According to PBEsol, the lithium aluminum oxide LiAlO2 (space group Cm) has an energy relative to the I-42d order of 106.3 meV/atom.
At the PBEsol level, ordered In0.5Al0.5Bi (space group Amm2) shows an energy relative to the I-42d order of 7.405 meV/atom.
At the TPSSh level, CdSnSb2 (space group Pmm2) (remark: doubtful: it includes the strain energy of another functional's geometry) shows an energy relative to the I-42d order of 16.79 meV/atom.
At the SCAN level, CuAsN2 (space group Fdd2) (ordered variant in I-4) (remark: doubtful: it includes the strain energy of another functional's geometry) shows an energy relative to the I-42d order of -0.003 meV/atom.
At the sX-LDA level, ZnGeP2 (space group Pmm2) (remark: doubtful: it includes the strain energy of another functional's geometry) shows an energy relative to the I-42d order of 39.48 meV/atom.